Crystal, Symmetry, Theory, Remark, Result
monoclinic PdNi₃GeSi₃, Pm, PW91, -, density of states within about 0.2 eV of the Fermi level 0.276 states/eV per atom
tetragonal Al₂AsSb, P4̄m2, PBE, without LO-TO splitting, highest zone-center phonon frequency 350 cm-1